{"formula": "acetylacetone (enol) adsorbed on GaN(0001), with H on three in four of the top Ga atoms", "case": "coverage 0.95 per nm², reacted: C5H9O2 (with H from the surface, on Ga)", "xc": "ωB97M-V//r²SCAN+rVV10", "remark": "not checked against measurements; the slab has an unscreened polarization field; other products may be lower", "reaction energy for chemisorption from the gas, with reaction at the surface (negative = exothermic) [eV]": -2.29}
{"formula": "Ru", "sg": "P6_3/mmc, no. 194", "case": "pair of substitutional molybdenum (replacing ruthenium) and interstitial nitrogen atoms, supercell with 96 lattice sites", "xc": "PBEsol on rescaled r²SCAN geometries", "remark": "not checked against measurements", "E_bind for the most energetically favourable geometry found (positive if bound) [eV]": 0.416}
{"formula": "SnO2 (amorphous)", "case": "one Kr atom", "xc": "transition-state theory on r²SCAN+rVV10", "remark": "not checked against measurements; a learned potential made the glass; uncertain by an order of magnitude or more; a real film may be far more permeable; in some cells a lower path may be missing, or what the saddle joins is unconfirmed, or one of the path's saddles is unconfirmed, so the barrier may be too low, or the top is approximate, as no saddle converged", "decadic logarithm of the gas permeability coefficient in mol/(m s Pa), low-concentration limit, 25 °C, median of 5 model cells": -116.0, "decadic logarithm of the gas permeability coefficient in mol/(m s Pa), low-concentration limit, 200 °C, median of 5 model cells": -78.5, "decadic logarithm of the gas permeability coefficient in mol/(m s Pa), low-concentration limit, 400 °C, median of 5 model cells": -59.6}
{"formula": "amorphous In-Ga oxide (In:Ga = 1:2)", "case": "O atom (bonded to 1 In and 2 Ga; to 1 In and 3 Ga without the defect; 2.21 Å from the defect) at an O vacancy (charge +2; the missing O was bonded to 1 In and 2 Ga; nearest metals Ga at 2.1 Å, Ga at 2.2 Å, In at 2.9 Å, In at 3.3 Å and Ga at 3.4 Å)", "xc": "DFT-r2SCAN", "remark": "such values missed their lab check; a learned potential made the glass", "¹⁷O quadrupole coupling constant (C_Q) [MHz]": -3.63, "electric-field-gradient (EFG) asymmetry η": 0.71}
{"formula": "diamond (C)", "case": "substitutional I impurity (I_C), +2 charge state with 1 unpaired e⁻, excluding scattering by free carriers", "xc": "r²SCAN + T-matrix and Boltzmann transport", "remark": "this method missed its lab check on dopants that give free carriers; leaves out scattering by the defect's spin or reorientation; rough, as it's largely extrapolated to long waves", "lattice thermal conductivity κ_L (300 K, 1e21 defects/cm³) [W/mK]": 75.5}
{"formula": "rearranged amorphous Si3N4 with NH2 and NH groups", "case": "one impact of a neutral 50 eV Ar atom, tilted 55° from normal incidence, impact parameter 1.34 Å relative to H 2.4 Å under the top and 1.36 Å relative to N 3.0 Å under the top, 0 K, depth referenced to the highest host atom (negative above)", "xc": "r²SCAN molecular dynamics", "remark": "one trajectory, not a mean; a learned potential made the glass", "instantaneous separation r between the projectile and its nearest neighbour at 151 fs [Å]": 3.48}
{"formula": "amorphous In-Zn oxide (In:Zn = 2:1)", "case": "In atom (bonded to 6 O; 3.72 Å from the defect) at interstitial H (charge -1; as H on metal; nearest metals In at 1.9 Å, In at 2.0 Å, Zn at 2.9 Å, In at 3.1 Å and In at 3.1 Å)", "xc": "DFT-r2SCAN", "remark": "such values missed their lab check, which had only other elements; a learned potential made the glass; usually not the lowest form at this charge; the sign means little, as η is near 1", "¹¹⁵In nuclear quadrupole coupling constant (C_Q) [MHz]": 199, "electric-field-gradient (EFG) asymmetry η": 0.90}
{"formula": "ordered In0.25Al0.75As", "sg": "P-43m, no. 215", "case": "substitutional Gd impurity at the Al site (Gd_Al), ordered alloy", "xc": "DD-RSH-CAM", "sole stable charge state [e]": 0.00}
{"formula": "amorphous Ga-Zn oxide (Ga:Zn = 5:1)", "case": "Zn atom (bonded to 4 O; 2.52 Å from the defect) at interstitial H (charge -1; as a hydroxyl; nearest metals Ga at 2.5 Å, Zn at 2.5 Å, Ga at 2.6 Å, Ga at 2.7 Å and Ga at 2.9 Å)", "xc": "DFT-r2SCAN", "remark": "such values missed their lab check; a learned potential made the glass; metals trap two of the electrons", "C_Q(⁶⁷Zn) [MHz]": 19.0, "electric-field-gradient (EFG) asymmetry η": 0.82}
{"formula": "α-cristobalite SiO2(101) with 4.9 single silanols per nm²", "case": "band of the bend of OH bonded to Si (mixed with the Si-O stretch of OH bonded to Si; motion of the slab's own bonds; the lower in wavenumber of 2 such; 2 modes per cell) at the reacting site before the step O-HfCl3* + glycol → O-HfCl2(OCH2CH2OH)* + HCl (earlier: HfCl4 binds at O-H and loses Cl as HCl), 1.6 nm² cell", "xc": "DFT-PBEsol", "remark": "not checked against measurements; less sure, as it couples to atoms that were held; rough, from few k-points", "infrared band strength per cell, summed over the two in-plane axes [km/mol]": 380}
{"formula": "CHCOH on Al/Ru-terminated RuAl(110)", "xc": "rev-vdW-DF2", "ΔZPE_ads [eV]": 0.08, "net adsorbate charge (Bader partitioning of the electron density) [e]": -1.19, "adsorption-induced work function shift Δφ for a surface area of 1.01 nm² per adsorbate [eV]": -0.05, "highest unscaled harmonic adsorbate frequency ω_max [1/cm]": 3526}
{"formula": "Co", "sg": "P6_3/mmc, no. 194", "case": "fully relaxed (11-20)[0001] shear deformation", "xc": "RPBE", "remark": "the same calculation in PBEsol missed its lab check; in PBEsol an instability sets in before the peak", "ideal shear strength (ISS) taken as the first peak in true stress [GPa]": 8.98}
{"formula": "pristine (001) facet of C54-type TiSi2", "case": "N atom (bonded to H, and to 2 Si and 2 Ti of the surface) of intact adsorbed NH, adsorption density 0.64 nm⁻²", "xc": "RPBE ΔSCF on r²SCAN+rVV10 geometries", "remark": "its lab check passed, but had no case like this; the thin slab distorts; the surface is metastable, as it has a lower form", "binding energy of the N 1s photoemission line (zero at the Fermi level, calibrated using one measured line) [eV]": 398.62}
{"formula": "rock salt ZnO with Ce on 4.17% of the cation sites and compensating vacancies on 4.17% of the cation sites", "case": "stress-free, one quasi-random Zn44Ce2O48 cell", "xc": "DFT-r2SCAN", "remark": "the same calculation in HSE06 missed its lab check", "computed VBM–CBM gap (counting any defect levels) [eV]": 1.34}
{"formula": "cyclo[CH2CHCHCHCHCHCHCH](ads) on Rh(100)", "xc": "rev-vdW-DF2", "net adsorbate charge (Bader partitioning of the electron density) [e]": -0.20, "adsorption-induced work function shift Δφ for a surface area of 1.16 nm² per adsorbate [eV]": -0.98, "highest unscaled harmonic adsorbate frequency ω_max [1/cm]": 3022}
{"formula": "third intermediate in the aqueous cleavage of the Si-N bond of Si(NH2)2(OH)-N(SiH3)2 (a cluster model of silicon nitride) by HF with HCl", "case": "3 further explicit waters, etchant at 1 mol/L, its parts already together, associative path; at this point: adduct", "xc": "ωB97M-V/SMD//B3LYP-D4", "Wiberg bond order (WBO) of the silicon–nitrogen bond to the leaving group": 0.63, "central Si atomic charge (IAO) [e]": 1.79, "IAO partial charge of the leaving nitrogen atom [e]": -1.33, "new-bond Si–F Wiberg index": 0.49}
{"formula": "reaction GeH4(g) + SiHCl3(g) → GeH3SiCl3(g) + H2(g)", "xc": "ωB97M-V//ωB97X-D3(BJ)", "remark": "not checked against measurements", "enthalpy of the singlet transition state relative to the separated reactants at 298 K [kJ mol⁻¹]": 280.2}
{"formula": "all-amorphous HfO2-on-Al2O3 stack", "case": "O atom (bonded to 3 Al at 1.79 to 2.19 Å and 1 Hf at 2.34 Å; 2.4 Å from the defect's centre; 1.5 Å into the amorphous Al2O3 from the interface) at an O vacancy (charge +2; 0.3 Å into the amorphous Al2O3 from the interface) in a stack", "xc": "r²SCAN ΔSCF on HSE06 geometries", "remark": "atoms' shifts narrowly missed their lab check; one small model of the interface; includes a wider rearrangement of the stack; atoms move off their sites; the defect has rebonded away from its first site", "O 1s core-electron binding energy shift (ΔCEBE), zeroed at the interior average of the amorphous Al2O3 film without the defect [eV]": 0.76}
{"formula": "amorphous In-Ga-Zn-O (In:Ga:Zn = 2:1:1)", "case": "O atom (neighbours Ga at 1.85 Å (which has 4 O), Ga at 1.95 Å (4 O), In at 2.19 Å (6 O), Zn at 2.29 Å (4 O)), defect-free, melt-quenched sample 8", "xc": "LAK ΔSCF on r²SCAN geometries", "remark": "not checked against measurements; a learned potential made the glass", "core-electron binding energy shift ΔCEBE of O 1s from the O mean in the defect-free film [eV]": 1.01}
{"formula": "OH-terminated m-ZrO2(-111) (4.5 bridging OH nm⁻²)", "case": "I atom (bonded to Hf; one of 2 alike) of intact adsorbed HfI4, adsorption density 0.75 nm⁻²", "xc": "PBEsol ΔSCF on r²SCAN+rVV10 geometries", "remark": "its lab check passed, but had no case like this; a bond of the surface opens", "BE(I 3d5/2) relative to E_vac of the surface prior to adsorption (single-line experimental calibration) [eV]": 623.45}
{"formula": "non-crystalline Ga-Zn oxide of metal composition Ga:Zn = 1:1", "case": "Zn atom (bonded to 4 O; 2.95 Å from the defect) at an O vacancy (charge +2; the missing O was bonded to 2 Ga and 1 Zn; nearest metals Zn at 2.5 Å, Ga at 2.9 Å, Ga at 2.9 Å, Zn at 2.9 Å and Ga at 3.1 Å)", "xc": "DFT-r2SCAN", "remark": "such values missed their lab check; a learned potential made the glass; includes a lasting rearrangement of the glass; the sign means little, as η is near 1", "C_Q(⁶⁷Zn) [MHz]": 24.0, "electric-field-gradient (EFG) asymmetry η": 0.99}
{"formula": "TaN (tantalum nitride)", "sg": "P-6m2, no. 187", "case": "freestanding (0001) thin film (t = 1.3 nm), 9 atomic planes, Ta termination on each side, ordered H adsorption on the top surface at 6.7 atoms nm⁻²", "xc": "RPBE on rescaled r²SCAN geometries", "remark": "this method missed its lab check on elements' work functions", "mean work function φ (upper and lower surfaces) [eV]": 4.77}
{"formula": "adsorbate-free Mo (110) facet", "case": "N atom (bonded to 2 C and Si) of intact adsorbed SiH2(NMe2)2, adsorption density 0.89 nm⁻²", "xc": "r²SCAN ΔSCF on r²SCAN+rVV10 geometries", "remark": "its lab check passed, but had no case like this", "binding energy of the N 1s photoemission line (zero at the Fermi level, calibrated using one measured line) [eV]": 398.40}
{"formula": "amorphous In-Ga-Zn oxide (In:Ga:Zn = 3:1:1)", "case": "O atom (bonded to 1 In and 3 Ga; 2.41 Å from the defect) at an O vacancy (charge +2; the missing O was bonded to 1 In and 2 Ga; nearest metals Ga at 2.1 Å, Ga at 2.2 Å, In at 2.8 Å, In at 3.4 Å and In at 3.5 Å)", "xc": "DFT-r2SCAN", "remark": "such values missed their lab check; a learned potential made the glass", "¹⁷O quadrupole coupling constant (C_Q) [MHz]": -3.30, "electric-field-gradient (EFG) asymmetry η": 0.61}